formula; space group; functional; mean separation ⟨d⟩ between platinum and its 3 closest neighbors [Å]; mean separation ⟨d⟩ between palladium and its 3 closest neighbors [Å]
monoclinic Sr2PdPtAs2 (strontium palladium platinum arsenide); Pc; r2SCAN meta-GGA; 2.483; 2.509